in-plane migration of the substitutional Sn plus Al-site vacancy pair along the Σ3 (112)[1-10] symmetric tilt boundary of IrAl with the CsCl structure
functional: DFT-PBEsol
remark: not checked against measurements
segregation energy from the same defect in bulk IrAl (negative if bound): -0.92 eV